Computed values

Within r2SCAN, tetragonal Au1 Ga3 La1 in I4mm is found to have a volume of 20.5 Å³ per atom.

Within r2SCAN, triclinic Mo1 O6 Se1 Sr1 in P-1 is found to have a formation energy of -2.10 eV per atom.

monoclinic Ca1 Mg3 Zn3 in P2$_1$/m was studied in r2SCAN, where its mean Bader basin volume (Ca) equals 17.7 Å³, its mean Bader basin volume (Mg) equals 17.5 Å³ and its mean Bader basin volume (Zn) equals 26.5 Å³.

Within r2SCAN+rVV10, monoclinic Mn2 Np1 Se4 Tl2 in C2/m is found to have a sizes of spin moments (with spin-orbit coupling, Mn) of 3.95 μB and a sizes of spin moments (with spin-orbit coupling, Np) of 3.56 μB.

LaYNi4Sn2 in P-6m2 was studied in r2SCAN, where its electrons per atom (filled shells, La 5d) equals 2.2, its band centre from the Fermi level (filled shells, La 5d) equals -2.32 eV, its electrons per atom (filled shells, La 4f) equals 0.2, its band centre from the Fermi level (filled shells, La 4f) equals -1.60 eV, its electrons per atom (filled shells, Y 4d) equals 2.1 and its band centre from the Fermi level (filled shells, Y 4d) equals -2.53 eV.

Within r2SCAN, AcAgHg in P-6m2 is found to have a states at the Fermi level of 0.56 per eV per atom.

Within HSE06, Y6SnGe2Te3 in C2/m is found to have a computed band gap of 0.00 eV.

Within r2SCAN, tetragonal Au4 Ca2 Si3 Zn1 in P-4m2 is found to have a wavelength (dip in reflectance) of 510 nm and a reflectance (dip in reflectance) of 50 %.

cubic Au1 Hf1 Ni4 in F-43m was studied in r2SCAN, where its formation energy equals -0.43 eV per atom.

tetragonal Cr1 S8 Sc6 in I4/mmm was studied in r2SCAN (remark: metallic, and in good metals electrons carry most of the heat), where its bulk over shear modulus equals 1.57, its longitudinal sound speed equals 7.09 km/s, its transverse sound speed equals 4.16 km/s, its mean sound speed equals 4.61 km/s, its Debye temperature equals 518 K and its minimum lattice thermal conductivity equals 1.2 W/(m K).

Within r2SCAN shifted to the HSE06 gap, trigonal Al1 Cd1 I1 O6 in P-31c is found to have a refractive index at 589 nm (across c) of 1.92 and a refractive index at 589 nm (along c) of 1.87.

epsilon1-Cu3Ge in Pmmn was studied in r2SCAN, where its plasma frequency equals 6.89 eV, its rms Fermi velocity equals 9.18 ×10⁵ m/s, its resistivity times mean free path equals 9.87 ×10⁻¹⁶ Ω m², its lowest plasma frequency equals 6.20 eV, its highest plasma frequency equals 7.64 eV and its resistivity times mean free path along best axis equals 8.62 ×10⁻¹⁶ Ω m².